Computed values

a-InGaZnO4 (low density, 5.24 g/cc), In atom (bonded to 5 O; 3.07 Å from the defect) at interstitial H (charge -1; as a hydroxyl; nearest metals Ga at 2.4 Å, Zn at 2.5 Å, Ga at 2.6 Å, Zn at 2.6 Å and Zn at 3.0 Å)
functional: DFT-r2SCAN
remark: such values missed their lab check, which had only other elements; a learned potential made the glass; metals trap two of the electrons, and in HSE06 such forms are almost never as stable as charge +1; includes a lasting rearrangement of the glass
QCC C_Q for In-115: -217 MHz
asymmetry parameter of the nuclear quadrupole interaction: 0.72

a-InGaZnO (In:Ga:Zn = 4:1:1), In atom (neighbours O at 2.02, 2.11 and 2.21 Å; H at 1.75 Å; nearest metal In at 3.19 Å; 1.75 Å from the defect) at an O vacancy holding one H (charge -1; as H on metal; the missing O was bonded to 3 In and 1 Ga; nearest metals In at 2.2 Å, In at 2.2 Å, Ga at 2.6 Å, In at 2.9 Å and In at 3.0 Å)
functional: DFT-r2SCAN
remark: such values missed their lab check, which had only other elements; a learned potential made the glass; metals trap two of the electrons, and in HSE06 such forms are almost never as stable as charge +1; includes a lasting rearrangement of the glass
QCC C_Q for In-115: -389 MHz
asymmetry parameter of the nuclear quadrupole interaction: 0.76

a-InGaZnO (In:Ga:Zn = 2:1:2), In atom (bonded to 5 O; 3.55 Å from the defect) at interstitial H (charge -1; as H on metal; nearest metals Zn at 1.8 Å, In at 1.9 Å, Zn at 2.4 Å, In at 3.3 Å and Zn at 3.4 Å)
functional: HSE06 on r²SCAN geometries
remark: such values missed their lab check, which had only other elements; a learned potential made the glass; usually not the lowest form at this charge
QCC C_Q for In-115: 222 MHz

In2O3 (amorphous), In atom (bonded to 6 O at 2.11 to 2.37 Å) (the higher in coupling of 2 such), pristine, quenched model 3
functional: r²SCAN with semicore states
remark: such values missed their lab check, which had only other elements; a learned potential made the glass
QCC C_Q for In-115: 127 MHz

a-InGaZnO (In:Ga:Zn = 4:2:3), In atom (bonded to 6 O at 2.13 to 2.38 Å), pristine, quenched model 4
functional: HSE06 on r²SCAN geometries
remark: such values missed their lab check, which had only other elements; a learned potential made the glass
QCC C_Q for In-115: 244 MHz